PdO2 in P-3m1
functional: LDA+U
CBM effective mass: 0.64 mₑ

Lu2C3N6 in C2/m
functional: r²SCAN
CBM effective mass: 0.76 mₑ

CdZn3GeO6 in R3m
functional: HSE
CBM effective mass: 0.21 mₑ

ZrZn2O4 in Pbam
functional: LDA
CBM effective mass: 0.35 mₑ

MgLi2Cl4 in Cmmm
functional: BLYP
CBM effective mass: 0.41 mₑ

YHI2 in P63/mmc
functional: HSE06+D3(BJ)
CBM effective mass: 0.72 mₑ

Mg2Cd2ZnTe5 in Imm2
functional: GGA-PBEsol
CBM effective mass: 0.11 mₑ

Al5P4As in I-4
functional: GGA-PBEsol
remark: doubtful
CBM effective mass: 0.32 mₑ

ZnNaCl3 in R-3
functional: PBEsol+U+SOC
CBM effective mass: 0.39 mₑ

AlGaSb2 in Pmc21
functional: HSE
remark: doubtful
CBM effective mass: 0.15 mₑ

NaIF6 in R-3
functional: HLE16
remark: doubtful
CBM effective mass: 4.36 mₑ

Cd4BeSeTe4 in Imm2
functional: GGA-PBEsol
CBM effective mass: 0.08 mₑ

Mg2NaRbAs2 in P4mm
functional: SG4
CBM effective mass: 0.12 mₑ

Ba4AsSe2Cl in P2/m
functional: r²SCAN
CBM effective mass: 0.42 mₑ

Zn2CaO3 in Immm
functional: HLE17
CBM effective mass: 0.35 mₑ

Mg4Zn2S4TeSe in Cm
functional: HSE
CBM effective mass: 0.22 mₑ

AlAgSTe in I212121
functional: LDA
CBM effective mass: 0.17 mₑ

Ca2SeH2 in P-3m1
functional: GGA-PBEsol
CBM effective mass: 0.55 mₑ

Al3ScZn2O8 in R-3m
functional: GGA-PBEsol
CBM effective mass: 0.35 mₑ

Zr2N2O in I4/mmm
functional: GGA-PBEsol
remark: doubtful
CBM effective mass: 0.32 mₑ

Cd2SiGePSbAs2 in P1
functional: HSE
CBM effective mass: 0.08 mₑ

HgBe3S2Se2 in Fmm2
functional: r2SCAN+D3(BJ)
CBM effective mass: 0.30 mₑ

Zn2MgSe3 in Imm2
functional: r²SCAN
CBM effective mass: 0.16 mₑ

Ca8N2P2TeSe in Amm2
functional: GGA-PBEsol
CBM effective mass: 0.33 mₑ

ZrSe2I2 in C2/m
functional: r2SCAN+D3(BJ)-ATM
CBM effective mass: 1.07 mₑ

Pb6SSe3Te2 in Pmm2
functional: HSE
remark: doubtful
CBM effective mass: 0.16 mₑ

TiSnSiGeO7 in P1
functional: optB88-vdW
remark: doubtful
CBM effective mass: 3.47 mₑ

SrSnSe2 in Cm
functional: GGA-PBEsol
remark: doubtful: the gap is so narrow that the bands may be inverted
CBM effective mass: 0.14 mₑ

MgCaSbI in R-3m
functional: r2SCAN+D3(BJ)
CBM effective mass: 0.38 mₑ

K2NaCsI4 in P2/m
functional: r2SCAN+rVV10
CBM effective mass: 0.34 mₑ

AlIn4P4As in Imm2
functional: GGA-PBEsol
CBM effective mass: 0.07 mₑ

SnScAgO4 in I-4
functional: r²SCAN
CBM effective mass: 0.55 mₑ